Q: What does r2SCAN give for the (11-4) surface of CuV2Te4 (space group C2/m)?
A: The surface energy per unit area is 0.3 J m-2.

Q: What does r2SCAN give for GaTi3C2 MAX phase(10-10)?
A: The surface energy per unit area is 2.1 J m-2.

Q: What does r2SCAN+rVV10 give for the (001) surface of Cu2Al2TeSe3 (space group C2)?
A: The surface energy per unit area is 0.6 J m-2.

Q: What does r2SCAN give for the (01-18) surface of Zr3TaCo8 (space group R3m)?
A: The surface energy per unit area is 2.5 J m-2.

Q: What does r2SCAN give for Cd2CuBSe4(103) (space group I-4, tetragonal)?
A: The surface energy per unit area is 0.4 J m-2.

Task: estimate the r2SCAN result for V2B(101) (space group I4/m, tetragonal).
Answer: surface energy per unit area 3.4 J m-2

Task: estimate the r2SCAN result for Mn2BaO4(010) (space group Pbcn, orthorhombic).
Answer: surface energy per unit area 0.7 J m-2

Task: estimate the r2SCAN+rVV10 result for VTaC(01-11) (space group P3m1, trigonal).
Answer: surface energy per unit area 2.9 J m-2

Task: estimate the r2SCAN+rVV10 result for ordered Sn0.5Ge0.5Te(010) (space group Pm, monoclinic).
Answer: surface energy per unit area 0.4 J m-2

Q: What does r2SCAN give for CoFeSi(001) (space group C2/m, monoclinic)?
A: The surface energy per unit area is 2.3 J m-2.

Task: estimate the r2SCAN+rVV10 result for AuSr2Sb(321) (space group Fm-3m, cubic).
Answer: surface energy per unit area 0.7 J m-2

Q: What does r2SCAN+rVV10 give for InYS3(010) (space group Cmc21, orthorhombic)?
A: The surface energy per unit area is 0.1 J m-2.

Task: estimate the r2SCAN+rVV10 result for WBi2O6(110) (space group Aea2, orthorhombic).
Answer: surface energy per unit area 0.9 J m-2

Task: estimate the r2SCAN result for orthorhombic TiBaO3(011) (remark: may be polar).
Answer: surface energy per unit area 1.2 J m-2

Q: What does r2SCAN+D4 give for the (20-1) surface of Ge3AsP2 (space group C2/m)?
A: The surface energy per unit area is 0.1 J m-2.

Task: estimate the r2SCAN result for Zn2CaGe2(001) (space group I4/mmm, tetragonal).
Answer: surface energy per unit area 0.7 J m-2

Q: What does r2SCAN+rVV10 give for In5NaS8(210) (space group F-43m, cubic)?
A: The surface energy per unit area is 0.6 J m-2.

Q: What does r2SCAN give for SiAsN3(21-1) (space group P21, monoclinic) (remark: may be polar)?
A: The surface energy per unit area is 1.6 J m-2.

Task: estimate the r2SCAN result for the (10-11) surface of KLiS (space group P63/mmc).
Answer: surface energy per unit area 0.4 J m-2

Task: estimate the r2SCAN result for Ho4BS3(01-18) (space group R-3m, rhombohedral).
Answer: surface energy per unit area 0.9 J m-2

Task: estimate the r2SCAN result for the (201) surface of V5P2N (space group Pbam).
Answer: surface energy per unit area 1.6 J m-2

Task: estimate the r2SCAN result for the (22-3) surface of Mg2Zn3Se5 (space group C2).
Answer: surface energy per unit area 0.5 J m-2

Task: estimate the r2SCAN result for the (110) surface of BeSnAsP (space group Cc) (remark: may be polar).
Answer: surface energy per unit area 1.0 J m-2

Task: estimate the r2SCAN+rVV10 result for CeTl2Se3(10-2) (space group P21/m, monoclinic).
Answer: surface energy per unit area 0.3 J m-2